Computed values

GGA-PBE gives Ba2AlTaO6 [No. 225] a formation enthalpy of -3.0 eV atom⁻¹. r²SCAN gives Cs2Zn3N2S [No. 9] a formation enthalpy of -0.4 eV atom⁻¹.